Simulation summary

Task: estimate the PET-OMat-S (machine-learned potential) result for KTlCdSnTe4 (space group I222) (remark: without LO-TO splitting).
Answer: top zone-centre optical mode 182 cm-1

Q: What does HSE06 hybrid DFT give for TiV2AlC2 (space group P63/mmc) (remark: without LO-TO splitting)?
A: The top zone-centre optical mode is 723 cm-1.